Calculated properties

Ac-Au compound AcAu2 (P6/mmm, #191); r2SCAN; formation enthalpy: -0.92 eV atom⁻¹
Sc-Ir-Ga compound ScIrGa (Pnma, #62); r2SCAN; formation enthalpy: -0.94 eV atom⁻¹